Compound; Symmetry; Theory; Remark; Highest Γ-point phonon frequency [1/cm]
CoWO₃F₂; Cmcm, no. 63; r2SCAN+U; without LO-TO splitting; 1000
Sr₁₀MgRu₄O₂₀; I4/m, no. 87; DFT (r2SCAN); without LO-TO splitting; 802
Cu₂CrS₄; P4̄2m, no. 111; r2SCAN+rVV10; without LO-TO splitting; 481
Ba₂YInO₅; Cmc2₁, no. 36; DFT (r2SCAN); without LO-TO splitting; 559